Calculated properties

* Zn₄FeSe₅ (space group Cm, no. 8): r2SCAN meta-GGA electron effective mass 9.70 m_e
* Ag3Au4Sn (space group I4/mmm): r2SCAN meta-GGA shear modulus 18.1 GPa, Young's modulus 51.7 GPa, Poisson ratio 0.43, density 14.1 g/cm³, hydrostatic bulk modulus 114 GPa, universal anisotropy index 4.9
* PdPtZn₂ (space group P4/mmm, no. 123): r2SCAN meta-GGA interband ε2 (0.5 eV) 22, interband ε2 (0.75 eV) 15, interband ε2 (1 eV) 12, interband ε2 (1.25 eV) 13, interband ε2 (1.5 eV) 12, interband ε2 (2 eV) 12
* Ag3PuBr7 (space group Cm): r2SCAN+rVV10 formation energy -0.9 eV/atom
* thulium(III) sulfide (space group P2₁/m, no. 11): r2SCAN shifted to the HSE06 gap (remark: 4f levels left out) computed onset above band gap 0.62 eV, onset of direct absorption at 10 per μm 3.77 eV, direct absorption at 589 nm 0.019 per μm, efficiency of an ideal solar cell 0.5 μm thick by direct absorption 8.5 %
* Sc6ZrIn (space group P4/mmm): r2SCAN meta-GGA field gradient Vzz (Zr) 2.94 ×10²¹ V/m², field gradient's asymmetry (Zr) 0.00, quadrupole coupling size (Zr) 12.5 MHz, highest NQR line (Zr) 3.75 MHz, field gradient Vzz (In) 7.67 ×10²¹ V/m², field gradient's asymmetry (In) 0.00
* Ga₃Sn(BO₃)₄ (space group R32, no. 155): r2SCAN meta-GGA mean Bader basin volume (Ga) 6.9 Å³, mean Bader basin volume (Sn) 14.4 Å³, mean Bader basin volume (B) 1.4 Å³, mean Bader basin volume (O) 12.6 Å³
* Rb₃La₃ZrSe₈ (space group R-3m, no. 166): HSE06 hybrid DFT computed band gap 2.5 eV
* Cu₃P₁₁ (space group Cm, no. 8): r2SCAN meta-GGA volume 18 Å³/atom
* Ce3Si2S8I (space group C2/c): r2SCAN meta-GGA electrons per atom (filled shells, I 5p) 5.3, band centre from the valence band top (filled shells, I 5p) -2.06 eV
* LaPd₂Al₄ (space group Pnma, no. 62): r2SCAN meta-GGA states at the Fermi level per eV per atom of its element (La 5d) 0.66, states at the Fermi level per eV per atom of its element (La 4f) 0.080, states at the Fermi level per eV per atom of its element (Pd 4d) 0.15, states at the Fermi level per eV per atom of its element (Al 3p) 0.30
* CdCo3P8O24 (space group C2): r2SCAN+U energy above hull 3 meV/atom, density 3.46 g/cm³
* Cu₂HgI₂Cl₂ (space group P2, no. 3): r2SCAN+rVV10 electrons per atom (filled shells, Cu 3d) 9.8, band centre from the valence band top (filled shells, Cu 3d) -1.15 eV, electrons per atom (filled shells, Hg 5d) 10, band centre from the valence band top (filled shells, Hg 5d) -7.30 eV, electrons per atom (filled shells, I 5p) 5.4, band centre from the valence band top (filled shells, I 5p) -3.31 eV
* Na₂Li(NH₂)₃ (space group P4₂/m, no. 84): r2SCAN meta-GGA shear modulus 16.7 GPa, Young's modulus 41.9 GPa, Poisson ratio 0.25, density 1.61 g/cm³, hydrostatic bulk modulus 28.2 GPa, universal anisotropy index 0.35
* strontium cobaltite (space group R-3m, no. 166): r2SCAN+U log moment slope with log volume 0.61, hydrostatic bulk modulus 153 GPa
* MgIn₂Sn₅ (space group Imm2, no. 44): r2SCAN meta-GGA states at Fermi level with spin-orbit coupling 0.50 per eV per atom